Simulation summary

DFT (PBEsol) predicts that SSe5Ti2Zr [No. 156] (remark: doubtful: it includes the strain energy of another functional's geometry) has a formation energy of -1.2 eV/atom.
r2SCAN meta-GGA gives Cu2HgIn2Se5 (copper mercury indium selenide) [No. 8] a volume of 26 Å³/atom.